First-principles data

a-InGaZnO4 model prepared by cooling at 270 K/ps, In atom (neighbours O at 2.07, 2.11, 2.11, 2.14 and 2.21 Å; nearest metal Ga at 3.08 Å), pristine structure from quench run 7
functional: r2SCAN ΔSCF
remark: not checked against measurements; a learned potential made the glass
indium 3d core-level binding energy minus its mean value in the film without defects: 0.12 eV